formula  space group  theory  remark  mixing energy relative to ScHfIrCu and ScHfCoCu in the F-43m structure [meV/atom]
Cu2IrCoHf2Sc2  P-4m2, no. 115  BEEF-vdW  doubtful: it includes the strain energy of another functional's geometry  1.543
Cu4Ir3CoHf4Sc4  P-43m, no. 215  r²SCAN  doubtful: it includes the strain energy of another functional's geometry  9.589